ZrNbMo2Si2 (Pmn21); r2SCAN; E_form -0.65 eV per atom
TiCoB₃ (No. 63); vdW-DF2; E_form -0.59 eV per atom
Ca₄CdPb₂ (No. 166); PBEsol; E_form -0.53 eV per atom
Rb₂K₂ZnCdPbSn (No. 8), 1 + 1 superlattice; PBEsol; E_form -0.15 eV per atom
Ca₂VO₃ (No. 164); HSE06 (remark: not the ground state); E_form -2.80 eV per atom
MgSnO₃ (No. 63); PBEsol; E_form -2.07 eV per atom
MnFePtNi₃ (No. 47), 2 + 2 superlattice; PBEsol; E_form -0.01 eV per atom
La2Ir2AlGa2 (Cm); r2SCAN; E_form -0.81 eV per atom
LiIr2Sn2 (Pmmn); MACE-MPA-0 (machine-learned potential); E_form -0.26 eV per atom
W2CoNi (I4/mmm); RPA@PBEsol (remark: doubtful: it includes the strain energy of another functional's geometry); E_form 0.12 eV per atom
Zn₂Hg₄TeSSe₄ (No. 8), 2 + 2 superlattice; SG4; E_form -0.29 eV per atom
Ti₄Ag (No. 139); PBEsol; E_form -0.02 eV per atom
AgAuIn₄ (No. 127), 2 + 2 superlattice; vdW-DF-cx (remark: doubtful: it includes the strain energy of another functional's geometry); E_form -0.10 eV per atom
Ta₄FeCo (No. 97); MS2 (remark: doubtful: it includes the strain energy of another functional's geometry); E_form -0.16 eV per atom
VPdAu (No. 47), 1 + 1 superlattice; rMS-RPBEl; E_form -0.24 eV per atom
Ag2InGaO4 (P2/c), 2 + 2 superlattice; HSE06; E_form -1.20 eV per atom
Y₄AgAuMg₂ (No. 129), 2 + 2 superlattice; PET-OMat-S (machine-learned potential); E_form -0.31 eV per atom
ZnSiSbAs (No. 5), 3 + 3 superlattice; PET-OMat-S (machine-learned potential); E_form -0.05 eV per atom
FeCo₃Ga₂ (No. 65); WC (remark: doubtful: it includes the strain energy of another functional's geometry); E_form -0.21 eV per atom
SrZnIn₂Sn (No. 107); r2SCAN; E_form -0.40 eV per atom
HfW₂N (No. 129); HSE06; E_form -0.83 eV per atom
Ni₃HgAl₂ (No. 123); PBEsol; E_form -0.43 eV per atom
TlRbLi2Te2 (P4mm); PBEsol; E_form -0.84 eV per atom
CsRbMgCdSb₂ (No. 6), 2 + 2 superlattice; PET-OMAD-S (machine-learned potential); E_form -0.50 eV per atom
Ca₂CdZnS₄ (No. 25); WC (remark: doubtful: it includes the strain energy of another functional's geometry); E_form -1.26 eV per atom
D022 VPd₃ (No. 139); r2SCAN; E_form -0.27 eV per atom
BaSrCd₂Sb₄ (No. 129), 2 + 2 superlattice; HSE06; E_form -0.69 eV per atom
Fe₃AlSiGe (No. 51), 2 + 2 superlattice; PBEsol; E_form -0.39 eV per atom
Y₃CdN (No. 123); r2SCAN; E_form -0.85 eV per atom
KNaCd₂Bi₂ (No. 164); BEEF-vdW (remark: doubtful: it includes the strain energy of another functional's geometry); E_form -0.27 eV per atom
Mg₄TiIn (No. 38); PBEsol; E_form 0.07 eV per atom
MgCdScN (No. 10), 3 + 3 superlattice; LDA (remark: doubtful: it includes the strain energy of another functional's geometry); E_form -0.19 eV per atom